DFT results

| crystal | space group | case | method | remark | result |
|---|---|---|---|---|---|
| SiO2 (amorphous, surface OH: 4.1 nm⁻²) | - | band of the rock of CH3 bonded to N (mixed with the bend of OH bonded to Si; umbrella of CH3 bonded to Si; the higher in wavenumber of 2 such; 2 modes per cell) at the reacting site after the step O-H* + SiMe3(NMe2) → O-SiMe2(NMe2)* + CH4, 1.5 nm² surface cell | GGA-PBEsol | not checked against measurements; one small patch, and a learned potential made the glass; the product may have lower forms; rough, from few k-points | infrared intensity (per cell, summed over both in-plane directions) 730 km/mol |
| reaction Ti(CH3CH(CH3)O)2(NH)* → Ti(CH3CH(CH3)O)2N* + H* on N/Ti-terminated TiN(100) | - | - | optB88-vdW//rev-vdW-DF2 | the same calculation in rev-vdW-DF2 missed its lab check | activation barrier from the adsorbed reactant 1.26 eV |
| alpha-Al2O3 | R-3c | substitutional Mg on the Al site neighboring an O-site vacancy, charge 0, spin 1/2, about C1 symmetry, nucleus: Al with 5 O at 1.79 to 1.98 Å, 3.72 Å from the atom with the most spin | HSE | the isotropic part lacks core polarization | isotropic ²⁷Al hyperfine coupling a 34.2 MHz; axial ²⁷Al hyperfine coupling b (A∥ = a + 2b) 5.93 MHz |
| the reaction Co(iPr-amd)2* → Co(CH3CH(CH2)NC(CH3)NCH(CH3)CH3)(iPr-amd)* + H* on Co/Si-terminated CoSi(100) | - | iPr-amd: N,N'-diisopropylacetamidinate | optB88-vdW//rev-vdW-DF2 | this method puts whole depositions too far uphill; close to its periodic image, so may depend on the cell's size | reaction energy (each species adsorbed separately) -0.09 eV |